DFT results

Calculations on NbWMo2S8 (Pmm2) with PBE+D3(BJ) yield an atomic volume of 18 Å³ per atom. Calculations on GeSiCSn (R3m) with r²SCAN (remark: doubtful: it includes the strain energy of another functional's geometry) yield a formation energy from the elements of 0.3 eV/atom. Calculations on PdNiGe2 (Pmn21) with PBE yield a formation energy from the elements of -0.3 eV/atom. Calculations on the (110) surface of NbFeSb (F-43m) (4.2 Å film) with r²SCAN yield an avg. NN distance r_NN of 2.327 Å, a geometric slab thickness excluding atomic radii of 2.605 Å and a closest atom–atom distance of 2.191 Å. Calculations on a (110) slab of HfTiGe2Si2 (F222) (6.5-Å-thick slab) with r²SCAN yield a calculated VBM–CBM gap of 0.0 eV. With r²SCAN, we obtain for As replacing Sb (next to 2 Ga and 2 In) in InGaSb2 (P1) (1 out of 18) (remark: doubtful: it includes the strain energy of another functional's geometry) a substitution energy of -0.2 eV. Calculations on the (11-20) surface of TlBiSeTe (R3m) (6.5 Å film) with PBE yield an ionization potential of 4.4 eV. With LDA, we obtain for a neutral Cu monovacancy in SrCuSb (P63/mmc) (24-atom cell, μ_i = μ_i(pure element)) (remark: doubtful: it includes the strain energy of another functional's geometry) an energy of formation of 0.3 eV.